First-principles data

| Formula | Space group | System | Functional | Remark | Result |
|---|---|---|---|---|---|
| monoclinic CaHfCu$_{7}$Hg$_{3}$ intermetallic | Pm | - | PBE | doubtful: it includes the strain energy of another functional's geometry | formation energy 0.01 eV/atom |
| cubic KCsTeCl$_{6}$ | F-43m | Vac$_\text{Cl}^{0}$, relative to the pure elements, supercell of 36 atoms | PBE | - | formation energy 1.79 eV |